Calculated properties

We ran DFT (r2SCAN) on an O atom (bonded to 2 In and 2 Ga; 2.84 Å from the defect) at an O vacancy holding one H (charge -1; as H on metal; the missing O was bonded to 3 In; nearest metals In at 1.9 Å, In at 1.9 Å, In at 2.0 Å, Zn at 2.9 Å and Ga at 3.5 Å) in amorphous InGaZnO4 (cooled at 3 K/ps) (remark: such values missed their lab check; a learned potential made the glass; metals trap two of the electrons, and in HSE06 such forms are almost never as stable as charge +1; includes a lasting rearrangement of the glass) and found that its ¹⁷O quadrupole coupling C_Q (eQV_zz/h) is -3.80 MHz and its EFG asymmetry parameter η is 0.32.